TaSn2Pb4AsO13 in Pmn21
functional: Boltzmann equation in r2SCAN
relative coherence contribution to the lattice thermal conductivity at 300 K (r2SCAN): 58 %
κL anisotropy (max/min) at 300 K from the r²SCAN phonon BTE: 1.19
minimum principal component of κph(300 K) from the BTE at the r²SCAN level: 1.02 W/mK
mode-averaged phonon linewidth normalized by frequency at 300 K with the r2SCAN meta-GGA: 6.0 %
orientation-averaged phonon thermal conductivity at 300 K from r²SCAN Boltzmann transport calculations: 1.08 W/mK